r2SCAN molecular dynamics gives the recoil ejection of H2O from the surface of rearranged form of amorphous InGaZnO4 with OH, then modified (added HCl: 5.2 per nm²) (kick along the outward normal to the group H2O as a whole, which has no covalent bonds to the surface and whose O lies 1.08 Å below the highest atom, 1.16 nm² cell at 0 K, one trajectory after a recoil of 1.122 eV) (remark: may be off, as the trajectory didn't conserve energy well; a learned potential made the glass) an atomic-sphere magnetic moment of the H$_{2}$O group at t = 16.3 fs of 0.00 μ_B, an atomic-sphere magnetic moment of the H$_{2}$O group at t = 34.3 fs of 0.00 μ_B, an atomic-sphere magnetic moment of the H$_{2}$O group at t = 55.3 fs of 0.00 μ_B, an atomic-sphere magnetic moment of the H$_{2}$O group at t = 79.3 fs of 0.00 μ_B, an atomic-sphere magnetic moment of the H$_{2}$O group at t = 106.3 fs of 0.00 μ_B and an atomic-sphere magnetic moment of the H$_{2}$O group at t = 134.8 fs of 0.00 μ_B.